Computed values

When a substitutional Cr impurity at the Sn site in Bi₁₂SnO₂₀ (I23, No. 197) is calculated with r²SCAN, against HSE06's band edges, the donor level below the CBM is 1.32 eV and the trap depth of the deepest defect level, relative to the nearest band edge is 1.50 eV.
When a Co interstitial in ZrSi₂O₆ (C2/c, No. 15) is calculated with r²SCAN, against HSE06's band edges, the donor level below the CBM is 1.08 eV, the acceptor ionization energy is 5.71 eV and the trap depth of the deepest defect level, relative to the nearest band edge is 3.14 eV.
We ran r²SCAN, against HSE06's band edges on a H interstitial in brookite (titanium dioxide) and found that its donor level below the CBM is 0.12 eV, its trap depth of the deepest defect level, relative to the nearest band edge is 0.12 eV and its E_f(H_i⁺) at the VBM referenced to H₂(g) is -2.25 eV.
When a substitutional Tl impurity at the Cd site in HgCd₂S₃ (Cc, No. 9) is calculated with a hydrogen-like model (on r²SCAN+rVV10's band mass) (remark: a hydrogen-like estimate), the donor level below the CBM is 0.01 eV and the trap depth of the deepest defect level, relative to the nearest band edge is 0.01 eV.